Calculated properties

The reaction Si-H + HF → Si-F + H2 of one molecule with one Si-H bond in hydrogenated amorphous silicon carbonitride (SiCN:H) with 21% H (modelled as Si46N32C26H28) (at one 1.48 Å bond picked for a low product, with the attacked Si bonded to 1 H and 3 N, and the leaving H to 1 Si, with the molecule beside it, before it reacts) was studied in r2SCAN+rVV10 (remark: the glass is a bond-switching model), where its Bader atomic charge Q of the attacked silicon centre equals 2.99 e, its Bader charge on the leaving H atom equals -0.67 e, its net atomic charge of the molecule's F from Bader analysis equals -0.81 e and its AIM charge on the hydrogen atom being transferred equals 0.70 e. The reaction Si-H + H2 → Si-H + H2 of one molecule with one Si-H bond in amorphous hydrogenated silicon nitride (SiN:H) with 20 atomic percent hydrogen (simulation cell Si₄₄N₆₂H₂₆) (at one 1.48 Å bond picked as typical, with the attacked Si bonded to 1 H and 3 N, and the leaving H to 1 Si, with the molecule beside it, before it reacts) was studied in r2SCAN+rVV10 (remark: the glass is a bond-switching model), where its Bader atomic charge Q of the attacked silicon centre equals 2.99 e, its Bader charge on the leaving H atom equals -0.67 e, its Bader charge on the attacking H atom of the molecule equals 0.03 e and its AIM charge on the hydrogen atom being transferred equals -0.05 e.